Compound	Method	Remark	Result
TiAl(101)/baddeleyite-type HfO2(−111)	r²SCAN+rVV10 with HSE06 band edges	-	Schottky barrier height for electrons 1.58 eV
Ca3SiO(110) [Pnma]/MoS2(0001) [P6_3/mmc] junction	r²SCAN+rVV10 with HSE06 band edges	-	valence band lineup (Ca3SiO measured from MoS2) 1.29 eV; conduction band lineup (Ca3SiO measured from MoS2) 0.39 eV
film of Cr on AlGaAs2(001)	DFT (r2SCAN)	-	interface energy per unit area 1.67 J m⁻²
Cu2CdGeSe4(001) [I-42m]/WSe2(0001) [P6_3/mmc] junction	r²SCAN+rVV10 with HSE06 band edges	-	valence band lineup (Cu2CdGeSe4 measured from WSe2) 0.21 eV; conduction band lineup (Cu2CdGeSe4 measured from WSe2) -0.37 eV
film of TaIr on ZnO(0001)	DFT (r2SCAN)	-	interface energy per unit area 1.10 J m⁻²
CdS(110) [F-43m] with a GdAlO3(100) [Pnma] overlayer	r²SCAN+rVV10	-	separation work 0.68 J m⁻²; shortest distance across the interface 2.21 angstrom; dipole-induced potential shift at the interface -0.68 eV
a-Ta0.7La0.3O1.6N0.4 on GaN	DFT (r2SCAN)	a learned potential made the glass	ρ (insulator) 7.345 g/cm3; ion-clamped dielectric constant of the insulator 4.604
GaN(110) [F-43m]/MgB4(101) [Pnma] junction	r²SCAN+rVV10 with HSE06 band edges	-	valence band lineup (GaN measured from MgB4) -2.38 eV; conduction band lineup (GaN measured from MgB4) -0.05 eV